Calculations on Si$_2$H$_6$(ads) → SiH$_3$SiH$_2$(ads) + H(ads) on WSi$_2$(112) (tetragonal, Si termination, Cl precoverage 8.0 nm⁻²) (simulation cell of 1.24 nm² in the surface plane) with r2SCAN+rVV10//rev-vdW-DF2 (remark: the same calculation in rev-vdW-DF2 missed its lab check on clean surfaces' barriers; the layer has a lower arrangement that the search missed; the saddle has no imaginary mode on a rigid slab; the surface itself rearranges; may include a further rebuilding of the surface; it binds differently on the clean surface) yield an energy of the transition state less that on the clean surface, both relative to the gas of 0.26 eV.
With RPBE//rev-vdW-DF2, we obtain for the reaction (CH3)2NNH2* → CH3N(CH2)NH2* + H* on Mo(110) precovered with 5.3 I per nm² (1.12 nm² cell) (remark: the barrier may be too high, as the path starts above the reactants' lowest state) an energy of the transition state less that on the clean surface, both relative to the gas of 1.61 eV.
With rev-vdW-DF2, we obtain for the reaction Ru(acac)2(CO)2* → Ru(CH3C(O)CC(CH3)O)(acac)(CO)2* + H* on Al-terminated RuAl(100) precovered with 1.9 acac per nm² (1.61 nm² cell, acac: acetylacetonate) (remark: this method missed its lab check on clean surfaces' barriers) an energy of the transition state less that on the clean surface, both relative to the gas of 0.01 eV.
Calculations on NH$_3$* → NH$_2$* + H* on N-precovered, Si-terminated NbSi$_2$(10-12) (5.9 N/nm²) (simulation cell of 1.53 nm² in the surface plane) with r2SCAN+rVV10//rev-vdW-DF2 (remark: the same calculation in rev-vdW-DF2 missed its lab check on clean surfaces' barriers; the layer has a lower arrangement that the search missed; the surface itself rearranges; counts from the reactant's rearranged layer; the top may be too high, as its layer is in a higher form than the reactant's) yield an energy of the transition state less that on the clean surface, both relative to the gas of -0.22 eV.